Formula & System & Theory & Remark & C-H bond length (charge state 0) [Å] & Harmonic C-H stretch wavenumber (charge state 0) [cm-1] & Anharmonic C-H stretch wavenumber (charge state 0) [cm-1] & Harmonic C-D stretch wavenumber (charge state 0) [cm-1] & Anharmonic C-D stretch wavenumber (charge state 0) [cm-1] \\
\hline
a C dangling bond (backed by three Si) with added H near the interface of Al2O3 on 4H-SiC(0001) & 1.0 Å into the 4H-SiC from interface 2, the C face, (000-1), of 4H-SiC against Al2O3 & DFT-r2SCAN & one site in one model; this method missed its lab check & 1.094 & 3050 & 2930 & 2239 & 2174 \\